Task: estimate the HSE result for a substitutional Pd impurity in diamond cubic Si (charge -1, spin 1/2, about C1 symmetry, nucleus: Si with 3 Si at 2.34 to 2.38 Å and 1 Pd at 2.36 Å, 2.36 Å from the atom with the most spin) (remark: not the lowest state that a search found; the ground state is unsure; rough, as it's sensitive to the k-mesh; the isotropic part lacks core polarization).
Answer: weakest principal silicon-29 hyperfine coupling -112 MHz, intermediate-magnitude principal value of the ²⁹Si hyperfine tensor -114 MHz and ²⁹Si principal hyperfine coupling constant of largest magnitude -164 MHz

Q: What does HSE give for a Cr-on-Si substitution in 4H-SiC [No. 186] (4H polytype, charge 0, spin 1, on the quasi-cubic site of Si, about C3v symmetry, nucleus: Si with 4 C at 1.88 to 1.89 Å, 5.07 Å from the atom with the most spin) (remark: the isotropic part lacks core polarization)?
A: The weakest principal silicon-29 hyperfine coupling is 0.87 MHz, the intermediate-magnitude principal value of the ²⁹Si hyperfine tensor is 1.12 MHz and the ²⁹Si principal hyperfine coupling constant of largest magnitude is 1.12 MHz.